Q: What does DFT-r2SCAN give for Sc4FeCo (P4/mmm)?
A: The shear modulus G is 39.8 GPa, the E is 100 GPa, the Poisson ratio (ν) is 0.26, the density is 4.20 g/cc, the bulk modulus is 68.9 GPa and the universal anisotropy index A^U is 0.10.

Task: estimate the DFT-r2SCAN result for Nb3AlC2 (P63/mmc).
Answer: shear modulus G 149 GPa, E 362 GPa, Poisson ratio (ν) 0.22, density 6.79 g/cc, bulk modulus 213 GPa and universal anisotropy index A^U 0.06